{"formula": "ScPt2Zn", "sg": "P4/mmm", "xc": "LDA", "energy of formation [eV/atom]": -0.97}
{"formula": "intermetallic CaYLi2In2", "sg": "P-3m1, #164", "xc": "r2SCAN+SOC", "remark": "doubtful: it includes the strain energy of another functional's geometry", "energy of formation [eV/atom]": -0.43}
{"formula": "barium copper oxide (BaCu2O2)", "sg": "I41/amd, #141", "case": "+3% axial strain in the [001] direction", "xc": "HSE06", "theoretical band gap [eV]": 3.00}
{"formula": "lanthanum iridium palladium silicide (La2Ir3PdSi4)", "sg": "P-4m2, #115", "xc": "HSE06", "density of states within about 0.2 eV of the Fermi level [states/eV per atom]": 0.488}